Calculated properties

gaseous SeCl4, name: selenium tetrachloride
functional: ωB97M-V//ωB97X-D3(BJ)
remark: not checked against measurements
vertical ionization potential: 10.36 eV
adiabatic IP (cation fragments into a weakly bound complex): 9.64 eV
vertical electron affinity: 2.01 eV
anion vertical electron detachment energy (VEDE): 4.83 eV